First-principles data

At the PBEsol ΔSCF on r2SCAN+rVV10 geometries level, a surface Mo atom (bonded to H, O and 10 Mo; 1.1 Å below the adsorbate-free surface's top heavy atom) beside intact adsorbed GeH4 on Mo(110), with half a layer of O in threefold hollows (2×1) (coverage 0.89 per nm²) (remark: its lab check passed, but had no case like this; at best metastable, as a reacted form is lower) shows a Mo 3d5/2 BE (vs. EF, one-point calibration to experiment) of 228.01 eV and a Mo 3d5/2 core-level shift with respect to the substrate line of 0.11 eV.